Simulation summary

LaSeI (space group P21/c) by PBE -> volume per atom 35.5 Å3/atom
Ba3PdPt5 (space group P-3m1) by r²SCAN -> volume per atom 21.3 Å3/atom
Cs4Tl3Ni2F11 (space group I4/mmm) by r²SCAN+U -> volume per atom 19.8 Å3/atom
KLiFeSe2 (space group I-4m2) by r²SCAN -> mass per unit volume 3.72 g/cm3, cohesive energy E_c 3.46 eV per atom